{"compound": "delta-TiH2", "space_group": "Fm-3m", "method": "DFT-LDA", "remark": "without LO-TO splitting", "highest zone-center phonon frequency [cm⁻¹]": 1342}
{"compound": "rhombohedral InBN2", "space_group": "R3m", "system": "at 8 GPa", "method": "PET-OMat-S (machine-learned potential)", "remark": "without LO-TO splitting", "highest zone-center phonon frequency [cm⁻¹]": 1170}